Simulation summary

thermal ALD of IrSi on Si-terminated IrSi(011) (b < a < c setting) using Ir(CH$_{2}$CHCH$_{2}$)$_{3}$ followed by SiH$_{3}$N(CH$_{3}$)$_{2}$, doses: 10 Pa for 2 s then 100 Pa for 10 s, with 5 s purges by a mean-field microkinetic model on optB88-vdW//rev-vdW-DF2 (worse than guessing on published processes) (remark: this model missed its lab check; growth from the precursor alone may be false; the model has no sink for the precursor's carbon, so any that stays limits growth; self-limited growth, off the film's composition, with solid C favoured) → net number of Ir atoms deposited per unit area per cycle at 200 °C 0.29 atoms/nm², net number of Si atoms deposited per unit area per cycle at 200 °C 0.48 atoms/nm²
thermal-mode ALD Ir on Ir(111) (precursor: IrH(PF$_{3}$)$_{4}$, co-reactant: H$_{2}$O$_{2}$), doses: 10 Pa for 2 s then 100 Pa for 10 s, with 5 s purges by a mean-field microkinetic model on r²SCAN+rVV10//rev-vdW-DF2 (worse than guessing on published processes) (remark: this model missed its lab check; self-limited growth) → net number of Ir atoms deposited per unit area per cycle at 100 °C 3.6 atoms/nm², net number of Ir atoms deposited per unit area per cycle at 200 °C 4.1 atoms/nm², net number of Ir atoms deposited per unit area per cycle at 300 °C 3.7 atoms/nm²